Cu₂O [Pn3̄m, cubic] | DFT (r2SCAN) (remark: no self-trapped carrier was found) | self-trapping energy EST of a hole: 0.00 eV
Mg₂Rh₃Ga [Cmmm, orthorhombic] | DFT (r2SCAN) | ΔHf: -0.6 eV/atom